PBEsol run on Rh2InP (Pmmn) finished: K0 = 163 GPa
r2SCAN run on tetragonal NaBGeO4(1 0 0) surface (I-4, no. 82), 12.1-Å-thick slab finished: calculated lowest direct bandgap = 2.825 eV
PBEsol run on trigonal Zr3VIn2C2 (P3m1, no. 156), boron-for-carbon substitution (next to 3 V and 3 Zr), on 1 of 8 sublattice sites finished: substitutional energy = 0.65 eV
GW (G0W0@HSE06) run on cubic aluminum nitride (AlN) (Fm-3m, no. 225), arsenic-for-nitrogen substitution, on 1 of 27 sublattice sites finished: calculated max. energy gap near EF = 5.009 eV, calculated HOMO-LUMO gap = 5.009 eV [measured: undoped AlN (phase not stated): band gap = 6.2 eV (extrapolated to 0 K, Varshni fit)]